Simulation summary

We ran scalar-relativistic LDA on the krypton–tin neutral-atom pair in isolation (pair energy minus the sum of the isolated-atom energies, lowest state found) (remark: not checked against measurements) and found that its V(r = 2.2 Å) is 1.839 eV, its V(r = 2.4 Å) is 0.599 eV, its V(r = 2.6 Å) is 0.043 eV, its V(r = 2.8 Å) is -0.176 eV, its V(r = 3 Å) is -0.235 eV and its V(r = 3.25 Å) is -0.215 eV.